First-principles data

Crystal  System  Functional  Result
polar orthorhombic (Pca21) HfO₂  clamped to the polar phase's (101) plane at -3% biaxial strain, in its own lowest orientation  r2SCAN+rVV10  Hf effective coordination number 6.8; average bond distance of Hf to its bonded neighbors 2.109 Å; O effective coordination number 3.4; average bond distance of O to its bonded neighbors 2.108 Å
Hf₀.₅Zr₀.₅O₂ (monoclinic, P21/c)  clamped to the polar phase's (001) plane at -2% biaxial strain, in its own lowest orientation, one quasi-random Hf16Zr16O64 cell  r2SCAN+rVV10  Hf effective coordination number 6.7; average bond distance of Hf to its bonded neighbors 2.110 Å; Zr effective coordination number 6.7; average bond distance of Zr to its bonded neighbors 2.121 Å; O effective coordination number 3.4; average bond distance of O to its bonded neighbors 2.115 Å